{"compound": "near-interface Si dangling-bond defect backed by one N and two C at nitrided SiO2 on 4H-SiC(11-20)", "system": "0.6 Å into the 4H-SiC from interface 2, total charge 0, reaction: Si-H + H2O → Si-OH + H2", "method": "RPBE + transition-state theory with a kT/h prefactor", "remark": "one path at one site in one model; an end point may not be fully relaxed; not checked against measurements", "log10(kf/s⁻¹) with zero-point energy correction at 125 °C": 9.9, "log10(kf/s⁻¹) with zero-point energy correction at 400 °C": 11.4, "log10(k_rev/s⁻¹) with zero-point energy correction at 125 °C": -19.0, "log10(k_rev/s⁻¹) with zero-point energy correction at 400 °C": -5.8}
{"compound": "a Si dangling bond (backed by three O) near the interface of SiO2 on Si(110) (model 2)", "system": "3.5 Å into the amorphous SiO2 from interface 1, total charge 0, reaction: Si• + H2 → Si-H + H", "method": "RPBE + transition-state theory with a kT/h prefactor", "remark": "one path at one site in one model; the same calculation in HSE06 missed its lab check", "log10(kf/s⁻¹) with zero-point energy correction at 125 °C": 4.6, "log10(kf/s⁻¹) with zero-point energy correction at 400 °C": 8.3}
{"compound": "a regular In-O bond near the interface of amorphous SiO2 on amorphous InGaZnO4 (model 2)", "system": "0.4 Å into the amorphous SiO2 from interface 1, total charge 0, reaction: In-O + NH3 → In-NH2 + H-O", "method": "r²SCAN + transition-state theory with a kT/h prefactor", "remark": "one path at one site in one model; the bonds that change differ from those named; may include a change elsewhere in the stack; not checked against measurements", "log10(kf/s⁻¹) with zero-point energy correction at 125 °C": -26.4, "log10(kf/s⁻¹) with zero-point energy correction at 400 °C": -10.1, "log10(k_rev/s⁻¹) with zero-point energy correction at 125 °C": 8.1, "log10(k_rev/s⁻¹) with zero-point energy correction at 400 °C": 10.3}
{"compound": "dangling bond of Ge3≡Ge• type near the Ge(001)/GeO2 interface", "system": "0.9 Å into the Ge from interface 1, total charge 0, reaction: Ge• + HF → Ge-F + H", "method": "r²SCAN+rVV10 + transition-state theory with a kT/h prefactor", "remark": "one path at one site in one model; a route with other bond changes is lower; may include a change elsewhere in the stack; not checked against measurements", "log10(kf/s⁻¹) with zero-point energy correction at 125 °C": -7.2, "log10(kf/s⁻¹) with zero-point energy correction at 400 °C": 1.3}